Calculated properties

SevenNet-l3i5 (machine-learned potential) predicts that ordered LiAl0.5Ga0.5I4 in C2, #5 (+1.5% uniaxial strain parallel to [001]) has an atomic volume of 44.9 Å³/atom.

MACE-MPA-0+D3(BJ) (machine-learned potential) predicts that ordered Ba0.5Sr0.5ScSe3 in Cm, #8 has an atomic volume of 28.1 Å³/atom.

HSE gives SbCrF6 in R-3 (remark: doubtful: it relaxed to a cell whose proportions differ from the given one's by over 8%) an atomic volume of 16.4 Å³/atom.

HSE predicts that ordered K0.5Na0.5InI2 in P2/m, #10 has an atomic volume of 42.2 Å³/atom.

PET-OMat-S (machine-learned potential) gives CuAuCs4As2 in C2/m, #12 (P = 2 GPa) an atomic volume of 33.3 Å³/atom.

rVV10 gives BiSeBr (bismuth selenide bromide) in P2_1/m, #11 an atomic volume of 32.9 Å³/atom.

DFT-LDA predicts that CuGeP2 in I-42d, #122 (+2% biaxial strain parallel to (001)) has an atomic volume of 18.3 Å³/atom.

HSE03 gives ZnAuNd2Si2 in P-6m2, #187 (P = 6 GPa) (remark: doubtful: the run may have ended in a false, metastable or unconverged electronic or spin state) an atomic volume of 21.1 Å³/atom.

HSE gives AlGa2Ni2 in P-3m1, #164 (+0.5% biaxial strain parallel to (0001)) an atomic volume of 13.7 Å³/atom.

PET-MAD-S 1.6+D3(BJ) (machine-learned potential) gives ordered P2Se0.75S0.25 in Cm, #8 an atomic volume of 20.5 Å³/atom.

HSE gives PbCd2S2Se in P1, #1 an atomic volume of 24.8 Å³/atom.

PBE0 gives Li2CaCl2Br2 in Cmmm an atomic volume of 24.2 Å³/atom.